Calculated properties

Formula  Symmetry  System  Functional  m_e* [m₀]
Ba3WO6  Fm-3m, #225  -  GGA-PBEsol  0.63
BeMg2Se2Te  P3m1  -  GGA-PBEsol  0.19
C9H7N5  P-1, #2  P = 1.5 GPa  r2SCAN+D3(BJ)-ATM  2.46
tetragonal β-Bi2O3  -  (001) in-plane biaxial strain of +1%, no out-of-plane cell relaxation  GGA-PBEsol  0.31
Ga3Se2S  P3m1, #156  (0001) in-plane biaxial strain of +1.5%, no out-of-plane cell relaxation  HSE06+D3  0.22
wolframite-type MgWO4  P2/c, #13  -  HSE  2.20
K2SI3Br3  Fmm2, #42  biaxial ε_∥ = +0.8%, (001) plane  rMS-RPBEl  0.33
Sn5Ge3O8  P4mm  -  LAK  0.29